Computed values

r2SCAN predicts that AsGaIn2P2 in I-4m2 (biaxially strained by -1.5% in the (001) plane) has an E_strain of 3.723 meV/atom and an average in-plane normal stress (+ tensile, − compressive) of -1.616 GPa.
TASK gives PRuV in F-43m an electron band mass of 0.45 mₑ.
PBEsol gives Cd2RaSb2 in P-3m1 (P = 6 GPa) (remark: without LO-TO splitting) a maximum zone-center phonon frequency (no LO-TO splitting) of 165 cm⁻¹.
LDA gives NbSc4Te4 in C2/m (remark: doubtful: it includes the strain energy of another functional's geometry) a formation enthalpy of -0.87 eV/atom.
TASK gives MgGa2Se3Te in P1 (-0.75% uniaxial strain along [010]) a theoretical E_gap of 3.09 eV.
B1WC predicts that AlInS2 in Cc has a theoretical minimum direct energy gap of 2.066 eV.
CAM-B3LYP predicts that AcAgOS in P4/nmm (remark: without LO-TO splitting) has a maximum zone-center phonon frequency (no LO-TO splitting) of 460 cm⁻¹.
MS-B86bl predicts that Ga4MgO10Pb3 in P1 has a hole eff. mass (directional harmonic avg.) of 2.162 mₑ.
r2SCAN predicts that CaPd4YZn2 in P-6m2 has an atomic volume of 18.7 Å^3/atom.
r2SCAN gives Cu4KNb2S8Tl in Pm (biaxially strained by +2% in the (100) plane) a longest Nb bond length in the first coordination shell of 2.333 Å and an out-of-plane strain ε⊥ for the (100) orientation of -0.678 %.
rVV10 predicts that BrCdSb in P21/m has an atomic volume of 31.7 Å^3/atom.
PBEsol gives OTe5Zn6 in Pm an atomic volume of 24.8 Å^3/atom.
MACE-MPA-0 (machine-learned potential) predicts that BiLuO4 in P2/c has a formation enthalpy of -2.20 eV/atom.
r2SCAN gives BrCl3Li4 in Pm-3m an εs of 17.3.
PBEsol predicts that AsDy2O2 in I4/mmm (in the unit cell of Sc2AsO2) has a mean density of states in a window of roughly ±0.2 eV centred on EF of 2.722 states/eV per atom, a spin polarisation of the electronic states near the Fermi level of -94.11 % and a largest on-site spin moment of 4.841 μB.
r2SCAN+SOC predicts that FeMnNb in Imma has a mean density of states in a window of roughly ±0.2 eV centred on EF of 1.211 states/eV per atom.
r2SCAN predicts that Hg4Se2Te3Zn in R3m ((11-20) plane strained biaxially by -3%, remaining dimensions unchanged) has an avg. NN distance rNN of 2.656 Å, a shortest Hg–X distance (X in the first shell) of 2.607 Å and a longest Hg bond length in the first coordination shell of 2.760 Å.
GFN1-xTB (tight binding) gives Mo2Se6W in Cm (remark: doubtful: it relaxed to a cell whose proportions differ from the given one's by over 8%) a theoretical E_gap of 1.19 eV.
r2SCAN predicts that CoPtAl2 in P21 has an atomic volume of 13.5 Å^3/atom.
r2SCAN predicts that Br4Cs2InK in P2/m (P = 3 GPa) (remark: without LO-TO splitting) has a maximum zone-center phonon frequency (no LO-TO splitting) of 152 cm⁻¹.
HSE06+D3 predicts that orthorhombic antimony triselenide (biaxially strained by -2% in the (100) plane) has a theoretical E_gap of 1.35 eV. Experiment gives unstrained Sb2Se3 (orthorhombic, Pnma) a band gap of 1.2 eV (0 K, approximate).
PET-OMat-S (machine-learned potential) gives In2Au4AsBi in I4/mmm (remark: doubtful: it relaxed to a cell whose proportions differ from the given one's by over 8%) an atomic volume of 23.6 Å^3/atom.
WC predicts that F6InNaRb2 in Fm-3m (remark: without LO-TO splitting) has a maximum zone-center phonon frequency (no LO-TO splitting) of 510 cm⁻¹.
r2SCAN gives Cs4HgP2 in R-3m a hole eff. mass (directional harmonic avg.) of 1.260 mₑ.